Calculated properties

1. strontium nickel copper silicide (SrNiCuSi) [P-6m2, No. 187], point defect Au_Cu, 1/8 substitution: SG4 (remark: doubtful: it includes the strain energy of another functional's geometry) substitution energy -0.2 eV
2. Ag-Zn-Ga compound Ag6ZnGa5 [C2/m, No. 12], neutral point defect v_Ga (next to 6 Ag, 5 Ga and 1 Zn), 36-atom simulation cell: PBEsol density of states within about 0.4 eV of the Fermi level 0.332 states/eV per atom
3. SiO2 [P1, No. 1], point defect Cd_Si (site 2 of 4), 1/8 substitution: r²SCAN net spin moment of the cell 2 μB, largest spin moment on one atom 0.632 μB
4. ordered AgAlSe1.5Te0.5 [C2, No. 5], point defect Co_Al, x_Co = 25%: SCAN computed widest gap near the Fermi level 0.736 eV, computed gap between filled and empty levels 0.000 eV
5. La2Sc4Ge3O2 [I4/mmm, No. 139]: HSE06 computed band gap 0.0 eV
6. ordered Cs0.5K0.5PbBi [Cm, No. 8], point defect Sn_Bi, 1/12 substitution: HSE06 density of states within about 0.4 eV of the Fermi level 0.135 states/eV per atom
7. Y-Sc-Cu compound YScCu [I4mm, No. 107]: r²SCAN lattice constant a 3.351 Å, lattice constant c 12.02 Å
8. tantalum niobium silicide (TaNb2Si2) [P4/mbm, No. 127]: r2SCAN+SOC energy of formation -0.7 eV/atom